Computed values

Mg6GaSn (space group Amm2) by r²SCAN -> optical dielectric constant (real part, 633 nm) -33, absorptive part ε_2 of the complex permittivity for 633 nm light 22
tetragonal NaBiPd2F8 (space group #97) by r²SCAN -> per-atom electron population of the occupied Bi(6s) states 1.9, normalized first moment of the occupied Bi 6s projected density of states about the VBM -8.84 eV, per-atom electron population of the occupied Bi(6p) states 0.9, normalized first moment of the occupied Bi 6p projected density of states about the VBM -5.88 eV, per-atom electron population of the occupied Pd(4d) states 8.4, normalized first moment of the occupied Pd 4d projected density of states about the VBM -1.33 eV
trigonal BaGe2 (space group #164) by r²SCAN -> free-carrier plasma energy without interband screening 1.62 eV, lowest unscreened intraband plasma energy over electric-field directions 1.04 eV, lowest plasmon energy ħω_pl 11.07 eV, opaque-surface solar absorptance α_sol 55 %, daylight transmission at 10 nm thickness 26 %, hyperbolic spectral bandwidth Δ(ħω) 0.00 eV
orthorhombic ZrTa14Nb (space group #65) by r²SCAN -> PDOS(E_F) of zirconium 4d orbitals per eV per atom of Zr 1.25, PDOS(E_F) of tantalum 5d orbitals per eV per atom of Ta 1.14, PDOS(E_F) of niobium 4d orbitals per eV per atom of Nb 1.04